First-principles data

MgZnO2 [Pmc21], K on Zn's site, an ordered alloy; r2SCAN; Bader charge of the K atom in charge state -1: 0.76 e
YAl3N4 [Cm], substitutional K impurity at the Al site, chemically ordered alloy, 2a site, 4 N neighbors, mean bond length 1.95 Å; r2SCAN (remark: this charge state isn't settled); Bader charge of the K atom in charge state +4: 0.77 e; Bader charge of the K atom in charge state +3: 0.76 e; Bader charge of the K atom in charge state -2: 0.70 e